{"compound": "GaN", "system": "boron–nitrogen defect pair (B_Ga–N_i), charge +1, spin 1, about Cs symmetry, nucleus: Ga with 4 N at 1.93 to 1.96 Å, 4.27 Å from the atom with the most spin, mean of 2 alike", "method": "HSE06", "remark": "the isotropic part lacks core polarization", "A_iso(⁶⁹Ga) [MHz]": 19.1, "axial hyperfine coupling constant b of ⁶⁹Ga (with A∥ = a + 2b) [MHz]": 1.91}